{"compound": "In3GaTe2Se2", "space_group": "F222", "system": "+1% uniaxial strain along [001]", "method": "GGA-PBEsol", "volume [Å3/atom]": 27.6}